At the r²SCAN level, hcp Ru (10-13)[1-210] symmetric tilt grain boundary containing Co (X_Ru substitutional at the GB, distance to GB plane 3.6 Å, one X atom per 0.67 nm²) (remark: this method missed its lab check) shows an E_seg relative to a substitutional site in bulk Ru (negative if bound) of -0.01 eV.